DFT results

* tetragonal MgGa₂SnN₄ (space group I4̄2m): PBEsol (remark: doubtful) mean electronic relative permittivity 6.400, long-wavelength refractive index (mean over directions) 2.530
* MgAlInS4 (space group P222): AM05 electron effective mass 0.25 electron masses
* Co3InN (space group Pm-3m): r2SCAN density of states within about 0.4 eV of the Fermi level 0.413 states/eV per atom, spin polarisation near the Fermi level -53.43 %, largest spin moment on one atom 1.122 μB
* tetragonal Ta₂Se (space group P4/nmm), +0.8% [100] uniaxial strain: rVV10 (remark: without LO-TO splitting) highest zone-center phonon 204 cm⁻¹